First-principles data

Formula & Symmetry & Theory & Remark & Formation energy from the elements [eV/atom] \\
\hline
SeTe3W2 & P3m1 & r2SCAN & doubtful: it includes the strain energy of another functional's geometry & -0.17 \\